Simulation summary

Cu8NiIn7Te16 [P-4] was studied in DFT (r2SCAN), where its bulk modulus B equals 50 GPa.
Within DFT (r2SCAN), Mg2SiO4 [Cmc21] is found to have a bulk modulus B of 190 GPa. In experiments on Mg2SiO4 (forsterite, Pnma), the bulk modulus is 125 GPa (300 K).
Within r2SCAN+rVV10, K2CdTe2 [Ibam] is found to have a bulk modulus B of 19 GPa.
Within DFT (r2SCAN), CsCl-type LuIr is found to have a bulk modulus B of 160 GPa.
Li2Ag4Ca3Mg3F18 [P4/mbm] was studied in r2SCAN+rVV10, where its bulk modulus B equals 84 GPa.
Within DFT (r2SCAN), AgAu2Al6 [P-3m1] is found to have a bulk modulus B of 109 GPa.
Within DFT (r2SCAN), SiC [Pa-3] is found to have a bulk modulus B of 210 GPa. In the lab, SiC (phase not stated) shows a bulk modulus of 224 GPa.
Within DFT (r2SCAN), W2Se3S [Pnma] is found to have a bulk modulus B of 38 GPa.
Within DFT (r2SCAN), Sr2Pb3O8 [C2/m] is found to have a bulk modulus B of 94 GPa.
Within DFT (PBEsol), NaSr4O4F [I4/m] is found to have a bulk modulus B of 76 GPa.
Ti3Ge [P42/n] was studied in DFT (r2SCAN), where its bulk modulus B equals 127 GPa.
triclinic CaGe2O5 was studied in DFT (r2SCAN), where its bulk modulus B equals 136 GPa.